DFT results

Task: estimate the PBEsol on HSE06 geometries result for a hafnium atom occupying an aluminum lattice site (Hf_Al) in aluminium nitride (charge 0, spin 1/2, about Cs symmetry, nucleus: N with 3 Al at 1.87 to 1.90 Å and 1 Hf at 2.10 Å, 2.1 Å from the atom with the most spin) (remark: rough, as it's sensitive to the k-mesh).
Answer: a_iso(¹⁴N) 7.09 MHz and axial part b of the ¹⁴N hyperfine interaction (A∥ = a_iso + 2b) 1.12 MHz

Task: estimate the PBEsol on HSE06 geometries result for N on B's site next to N on B's site in h-BN [P63/mmc] (at the measured lattice, charge -1, spin 1/2, about C1 symmetry, nucleus: N with 2 B at 1.42 to 1.44 Å and 1 N at 1.46 Å, 4.13 Å from the atom with the most spin) (remark: a lower, rearranged state exists).
Answer: a_iso(¹⁴N) 11.0 MHz, axial part b of the ¹⁴N hyperfine interaction (A∥ = a_iso + 2b) 0.88 MHz, ¹⁴N quadrupole coupling constant e²qQ/h 4.14 MHz and site spin magnetisation (Voronoi-cell integration) 0.017 electrons

Q: What does HSE06 give for a nitrogen–scandium defect pair (Nᵢ–Sc_Ga) in gallium mononitride (charge +1, spin 1, about Cs symmetry, nucleus: N with 4 Ga at 1.90 to 1.96 Å, 2.82 Å from the atom with the most spin, mean of 2 alike)?
A: The a_iso(¹⁴N) is 3.52 MHz, the axial part b of the ¹⁴N hyperfine interaction (A∥ = a_iso + 2b) is 0.88 MHz, the site spin magnetisation (Voronoi-cell integration) is 0.030 electrons, the s contribution to the site's PAW-sphere spin magnetisation is 0.003 electrons and the site-projected net spin of p character (PAW sphere) is 0.021 electrons.